Computed values

DFT-r2SCAN gives the ZrNiGe (101) surface (space group Pnma, orthorhombic) (outermost layer Ge, subsurface Zr) a workfunction of 3.51 eV.